HSE06 on r²SCAN geometries gives a Ga atom (bonded to 4 O; 2.83 Å from the defect) at an O vacancy (charge +2; the missing O was bonded to 1 In and 2 Ga; nearest metals In at 2.5 Å, Ga at 2.6 Å, Ga at 2.8 Å, Zn at 3.3 Å and Zn at 3.3 Å) in InGaZnO4 (amorphous, low density, 4.75 g/cm³) (remark: such values missed their lab check; a learned potential made the glass) a nuclear quadrupole coupling constant C_Q of ⁷¹Ga of -25.6 MHz.
r²SCAN with semicore states gives a Ga atom (bonded to 4 O at 1.82 to 1.88 Å) in amorphous In-Ga-Zn oxide (In:Ga:Zn = 2:1:1) (defect-free, quenched sample 3) (remark: such values missed their lab check; a learned potential made the glass) a nuclear quadrupole coupling constant C_Q of ⁷¹Ga of 19.4 MHz.
HSE06 on r²SCAN geometries predicts that a Ga atom (bonded to 4 O; 3.76 Å from the defect) at an O vacancy holding two H (charge 0; as two H on metals; the missing O was bonded to 3 In; nearest metals In at 2.1 Å, In at 2.1 Å, In at 2.1 Å, Ga at 3.2 Å and Zn at 3.7 Å) in a-InGaZnO (In:Ga:Zn = 1:2:1) (remark: such values missed their lab check; a learned potential made the glass; the sign means little, as η is near 1) has a nuclear quadrupole coupling constant C_Q of ⁷¹Ga of 14.7 MHz.
r²SCAN with semicore states gives a Ga atom (bonded to 4 O at 1.84 to 1.86 Å) in amorphous In-Ga-Zn oxide (In:Ga:Zn = 4:2:3) (defect-free, quenched sample 6) (remark: such values missed their lab check; a learned potential made the glass) a nuclear quadrupole coupling constant C_Q of ⁷¹Ga of 17.6 MHz.
r²SCAN predicts that a Ga atom (bonded to 4 O at 1.81 to 1.92 Å) in amorphous Ga-Zn oxide (Ga:Zn = 5:1) (defect-free, quenched sample 2) (remark: such values missed their lab check; a learned potential made the glass; the sign means little, as η is near 1) has a nuclear quadrupole coupling constant C_Q of ⁷¹Ga of 14.4 MHz and an EFG tensor asymmetry of 0.90.
HSE06 on r²SCAN geometries gives a Ga atom (bonded to 4 O; 3.92 Å from the defect) at an O vacancy (charge 0; the missing O was bonded to 4 Zn; nearest metals Zn at 1.5 Å, Zn at 1.8 Å, Zn at 1.9 Å, Zn at 2.8 Å and Zn at 3.3 Å) in a-InGaZnO (In:Ga:Zn = 1:1:4) (remark: such values missed their lab check; a learned potential made the glass) a nuclear quadrupole coupling constant C_Q of ⁷¹Ga of -13.5 MHz.
HSE06 on r²SCAN geometries gives a Ga atom (bonded to 4 O; 3.46 Å from the defect) at an O vacancy holding two H (charge 0; as two H on metals; the missing O was bonded to 3 Ga; nearest metals Ga at 1.8 Å, Ga at 1.8 Å, Ga at 2.5 Å, Ga at 3.1 Å and Ga at 3.5 Å) in amorphous Ga2O3 (remark: such values missed their lab check; a learned potential made the glass) a nuclear quadrupole coupling constant C_Q of ⁷¹Ga of 14.7 MHz.
LAK on r²SCAN geometries predicts that a Ga atom (bonded to 4 O at 1.84 to 1.91 Å) in a-InGaZnO (In:Ga:Zn = 1:3:2) (quenched structure 3, no defects) (remark: such values missed their lab check; a learned potential made the glass) has a nuclear quadrupole coupling constant C_Q of ⁷¹Ga of 8.4 MHz.
HSE06 on r²SCAN geometries gives a Ga atom (bonded to 4 O; 3.56 Å from the defect) at an O vacancy (charge 0; the missing O was bonded to 3 In; nearest metals In at 1.8 Å, In at 1.8 Å, In at 2.1 Å, Ga at 3.6 Å and Zn at 3.7 Å) in a-InGaZnO (In:Ga:Zn = 3:1:2) (remark: such values missed their lab check; a learned potential made the glass) a nuclear quadrupole coupling constant C_Q of ⁷¹Ga of -11.1 MHz.
r²SCAN predicts that a Ga atom (bonded to 5 O; to 4 O without the defect; 3.83 Å from the defect) at an O vacancy holding one H (charge -1; as H on metal; the missing O was bonded to 2 In and 2 Zn; nearest metals Zn at 1.9 Å, In at 1.9 Å, Zn at 2.3 Å, In at 2.6 Å and Zn at 3.7 Å) in a-InGaZnO (In:Ga:Zn = 2:1:3) (remark: such values missed their lab check; a learned potential made the glass; it may ionize in a larger cell; metals trap two of the electrons, and in HSE06 such forms are almost never as stable as charge +1; the sign means little, as η is near 1) has a nuclear quadrupole coupling constant C_Q of ⁷¹Ga of -9.2 MHz and an EFG tensor asymmetry of 0.91.
r²SCAN predicts that a Ga atom (bonded to 4 O; 3.51 Å from the defect) at interstitial H (charge +1; as a hydroxyl; nearest metals Ga at 2.3 Å, Zn at 2.6 Å, Ga at 2.9 Å, In at 3.1 Å and Ga at 3.2 Å) in a-InGaZnO (In:Ga:Zn = 2:2:1) (remark: such values missed their lab check; a learned potential made the glass; includes a lasting rearrangement of the glass) has a nuclear quadrupole coupling constant C_Q of ⁷¹Ga of -16.9 MHz and an EFG tensor asymmetry of 0.66.